Computed values

We ran DFT (r2SCAN) on spodiosite-type Ca2AsO4Cl and found that its electron effective mass along c is 0.49 mₑ, its electron effective mass along a is 0.51 mₑ and its electron effective mass along the b axis is 0.55 mₑ.
We ran DFT (r2SCAN) on CdNaF3 in R3c and found that its conduction-band density-of-states effective mass is 0.52 mₑ, its conduction-band effective DOS at 300 K is 9.3e+18 per cm³, its E_CB2 − E_CB1 is 4.37 eV, its hole effective mass is 2.4 mₑ, its valence band DOS mass is 11 mₑ and its effective density of states in the valence band at 300 K is 9.2e+20 per cm³.
When InPt4Nd in F-43m is calculated with DFT (r2SCAN), the real permittivity ε′ at 633 nm is 7.6 and the imaginary part of the dielectric constant at a wavelength of 633 nm is 28.
When Y2OSe2 in Pnma is calculated with r2SCAN shifted to the HSE06 gap, the RI at 589 nm (along a) is 2.46, the refractive index n along [010] at λ = 589 nm is 2.67 and the refractive index along the c axis at 589 nm is 2.68.
We ran DFT (r2SCAN) on Fe5Ta in Cmmm and found that its ħω_p (intraband, unscreened) is 4.57 eV, its smallest principal value of unscreened ħω_p is 3.92 eV, its lowest-energy plasmon is 16.99 eV, its solar absorptance at zero transmittance is 41 %, its daylight transmission at 10 nm thickness is 18 % and its energy width ΔE of the hyperbolic window is 0.00 eV.
When filled skutterudite Fe4SmP12 is calculated with DFT (r2SCAN) (remark: metallic, and in good metals electrons carry most of the heat), the Pugh's ductility index (B/G) is 1.29, the P-wave velocity V_P is 8.00 km s⁻¹, the shear wave velocity is 4.94 km s⁻¹, the mean acoustic wave velocity is 5.45 km s⁻¹, the Θ_D is 677 K and the minimum phonon thermal conductivity is 1.7 W/(m·K).
We ran DFT (r2SCAN) on GaSc2F9 in P-3m1 and found that its size of the Ga NMR quadrupolar coupling C_Q is 1.11 MHz and its highest nuclear quadrupole resonance frequency of gallium is 0.553 MHz.
We ran DFT (r2SCAN) on AlAu3Pd6 in P21/m and found that its minimum Pd–Al interatomic distance is 2.52 Å, its Pd–Pd nearest-neighbor distance is 2.70 Å and its minimum Pd–Au interatomic distance is 2.74 Å.